Q: What does HSE06+D3(BJ) give for Hf$_{2}$TiTe$_{6}$ (P$\bar{3}$m1, no. 164)?
A: The bulk modulus B$_{0}$ is 38 GPa.

Task: estimate the SevenNet-l3i5 (machine-learned potential) result for ordered Rb$_{0.5}$K$_{0.5}$TlIn$_{2}$Te$_{2}$ (C2/m, no. 12).
Answer: bulk modulus B$_{0}$ 15 GPa